[r2SCAN] Ti₃CuSi₃ (space group Cmcm), (001) face: γ_surf = 1.96 J/m^2
[r²SCAN+rVV10] InGaAs₂ (space group F4̄3m), (331) face (remark: may be polar): γ_surf = 0.89 J/m^2
[r2SCAN] Cu₂MgSiSe₃S (space group Cm), (112̄) face: γ_surf = 0.50 J/m^2
[r2SCAN] In₂AlN₃ (space group Cmc2₁), (010) face: γ_surf = 1.72 J/m^2